First-principles data

[AM05] Ba1 Si1 Te3 (space group No. 12): calculated E_g^dir = 1.016 eV
[r2SCAN meta-GGA] Al1 Ga2 In1 O6 (space group No. 148), at 2.5 GPa (remark: doubtful): lattice thermal conductivity in the c direction at room temperature = 7.367 W/(m·K)
[DFT (PBEsol)] Ag1 Y4 Zn1 (space group No. 123) (remark: without LO-TO splitting): maximum zone-center phonon frequency (no LO-TO splitting) = 145 cm-1
[rVV10] SeF₄ (selenium(IV) fluoride) (space group No. 4), at 2 GPa (remark: doubtful): cell volume per atom = 14.1 A^3/atom